Computed values

According to PBEsol, Sr3SnTe4 (Pmm2, no. 25) (+1% axial strain in the [001] direction) has an E_strained − E_unstrained of 0.387 meV/atom and a uniaxial stress (+ tensile, − compressive) of 0.407 GPa.

According to r2SCAN, y-Y2Si2O7 (+0.5% (010) biaxial strain) has an E_strained − E_unstrained of 0.247 meV/atom and an average of the two in-plane principal stresses (tension taken as positive) of 0.896 GPa.

At the SevenNet-0 (machine-learned potential) level, TmCuGe (P63mc, no. 186) (-1.2% axial strain in the [11-20] direction) shows an E_strained − E_unstrained of 0.729 meV/atom and a uniaxial stress (+ tensile, − compressive) of -1.082 GPa.

According to EAM (force field), W5Co (Cmmm, no. 65) (-2.25% axial strain in the [100] direction) has an E_strained − E_unstrained of 8.534 meV/atom and a uniaxial stress (+ tensile, − compressive) of -7.849 GPa.

At the SevenNet-0 (machine-learned potential) level, a two-dimensional crystal of ZrSnS2Se2 (in-plane ε_xx = ε_yy = +1%) shows an E_strained − E_unstrained of 1.383 meV/atom and an average in-plane stress (tensile positive) of 0.530 N/m.

According to r2SCAN, GeSe2 (Fdd2, no. 43) (under +5.4% shear between [100] and [010]) has an E_strained − E_unstrained of 3.716 meV/atom and a tangential stress of 0.721 GPa.

At the SevenNet-0 (machine-learned potential) level, rock-salt PuSb (+0.75% (001) biaxial strain) shows an E_strained − E_unstrained of 1.410 meV/atom and an average of the two in-plane principal stresses (tension taken as positive) of 0.968 GPa.

At the MEAM (force field) level, Rh (Fm-3m) (+2% uniaxial strain along [110], other dimensions held) shows an E_strained − E_unstrained of 8.056 meV/atom and a uniaxial stress (+ tensile, − compressive) of 9.110 GPa.

According to PET-OMat-S (machine-learned potential), MnFe3 (Pmma, no. 51) (+3% axial strain in the [100] direction) has an E_strained − E_unstrained of 6.586 meV/atom and a uniaxial stress (+ tensile, − compressive) of 6.264 GPa.

At the PBEsol level, In3GaAsSb3 (R3m) (+1.6% biaxial strain in the (10-10) plane, other dimensions held) shows an E_strained − E_unstrained of 5.137 meV/atom and an average of the two in-plane principal stresses (tension taken as positive) of 1.633 GPa.

According to r2SCAN+D3(BJ), Sb4TeSe3Cl4 (P3m1, no. 156) (-0.8% (0001) biaxial strain) has an E_strained − E_unstrained of 0.563 meV/atom and an average of the two in-plane principal stresses (tension taken as positive) of -0.391 GPa.

At the PET-OMat-S (machine-learned potential) level, In7AlSb8 (Amm2, no. 38) (-1% axial strain in the [010] direction) shows an E_strained − E_unstrained of 0.537 meV/atom and a uniaxial stress (+ tensile, − compressive) of -0.481 GPa.

At the PET-OMat-S (machine-learned potential) level, Sn4S6SeTe (R3m, no. 160) (under +1.8% shear between [11-20] and [0001]) shows an E_strained − E_unstrained of 0.541 meV/atom and a tangential stress of 0.370 GPa.

At the SG4 level, HgCdSTe (R3m, no. 160) (-2% (0001) biaxial strain) shows an E_strained − E_unstrained of 6.054 meV/atom and an average of the two in-plane principal stresses (tension taken as positive) of -1.582 GPa.

According to PBEsol, Mg2Cd3Se3Te2 (R3m, no. 160) (-1.5% (10-10) biaxial strain) has an E_strained − E_unstrained of 2.866 meV/atom and an average of the two in-plane principal stresses (tension taken as positive) of -0.957 GPa.

At the SevenNet-l3i5 (machine-learned potential) level, Zr3AlO (Cmcm, no. 63) ((001) in-plane biaxial strain of +1.5%, no out-of-plane cell relaxation) shows an E_strained − E_unstrained of 7.339 meV/atom and an average of the two in-plane principal stresses (tension taken as positive) of 4.347 GPa.

According to CHGNet 0.3.0 (machine-learned potential), Pb4SnS2Se3 (R-3m, no. 166) (-2% (0001) biaxial strain) has an E_strained − E_unstrained of 1.356 meV/atom and an average of the two in-plane principal stresses (tension taken as positive) of -0.377 GPa.

At the SevenNet-0 (machine-learned potential) level, ZrRh6Al (P4/mmm, no. 123) ((001) in-plane biaxial strain of +2%, no out-of-plane cell relaxation) shows an E_strained − E_unstrained of 14.62 meV/atom and an average of the two in-plane principal stresses (tension taken as positive) of 7.592 GPa.

According to SevenNet-0 (machine-learned potential), Zr2OsCo (R-3m, no. 166) (+3% (110) biaxial strain) (remark: not the ground state) has an E_strained − E_unstrained of 13.41 meV/atom and an average of the two in-plane principal stresses (tension taken as positive) of 4.222 GPa.

At the PET-OMat-S (machine-learned potential) level, SrMg4O5 (C2/m, no. 12) (+4.5% (001) biaxial strain) shows an E_strained − E_unstrained of 24.89 meV/atom and an average of the two in-plane principal stresses (tension taken as positive) of 7.096 GPa.

At the HSE06 level, Pb3SnSeTe2S (Pmm2) (-0.8% biaxial strain in the (001) plane) (remark: doubtful: the cell may not be fully relaxed) shows an E_strained − E_unstrained of 1.286 meV/atom.

According to PET-OMAD-S (machine-learned potential), SrCaF4 (P4/mmm, no. 123) (-2% (001) biaxial strain) has an E_strained − E_unstrained of 5.789 meV/atom and an average of the two in-plane principal stresses (tension taken as positive) of -3.272 GPa.

At the SevenNet-0 (machine-learned potential) level, TaMo8 (I4/mmm) (+1.5% biaxial strain in the (100) plane) shows an E_strained − E_unstrained of 4.837 meV/atom and an average of the two in-plane principal stresses (tension taken as positive) of 3.185 GPa.

According to MACE-MPA-0 (machine-learned potential), HfGeO4 (Cmmm, no. 65) (-3.6% (100) biaxial strain) has an E_strained − E_unstrained of 46.19 meV/atom and an average of the two in-plane principal stresses (tension taken as positive) of -19.72 GPa.

According to r2SCAN, FePdS2 (P-6m2, no. 187) (-3% axial strain in the [0001] direction) (remark: doubtful) has an E_strained − E_unstrained of 17.33 meV/atom and a uniaxial stress (+ tensile, − compressive) of -11.86 GPa.

At the MACE-MPA-0 (machine-learned potential) level, Ti2W7 (P-3m1) (+2.4% uniaxial strain along [1-100]) shows an E_strained − E_unstrained of 8.191 meV/atom and a uniaxial stress (+ tensile, − compressive) of 6.678 GPa.

At the CHGNet 0.3.0 (machine-learned potential) level, Zr2Ti2CN3 (R3m) (+2.4% uniaxial strain along [0001]) shows an E_strained − E_unstrained of 3.082 meV/atom and a uniaxial stress (+ tensile, − compressive) of 3.778 GPa.

According to PET-MAD-S 1.6 (machine-learned potential), L12 Au3Cu ((111) in-plane biaxial strain of +2%, no out-of-plane cell relaxation) has an E_strained − E_unstrained of 9.924 meV/atom and an average of the two in-plane principal stresses (tension taken as positive) of 4.723 GPa.

According to PET-OMat-S (machine-learned potential), Li2TlAsS4 (I-42m, no. 121) (+1.5% (100) biaxial strain) has an E_strained − E_unstrained of 1.172 meV/atom and an average of the two in-plane principal stresses (tension taken as positive) of 0.519 GPa.

At the PBEsol level, Mg3S2Te (P-3m1) (-3% uniaxial strain along [11-20]) shows an E_strained − E_unstrained of 5.993 meV/atom and a uniaxial stress (+ tensile, − compressive) of -3.256 GPa.

According to PET-OMat-S (machine-learned potential), Cu2ZnGeS4 (Ama2, no. 40) (-0.75% (100) biaxial strain) has an E_strained − E_unstrained of 0.509 meV/atom and an average of the two in-plane principal stresses (tension taken as positive) of -0.546 GPa.

At the PET-OMat-S (machine-learned potential) level, DyAgCu4 (F-43m) (+2% biaxial strain in the (111) plane, other dimensions held) shows an E_strained − E_unstrained of 7.841 meV/atom and an average of the two in-plane principal stresses (tension taken as positive) of 3.965 GPa.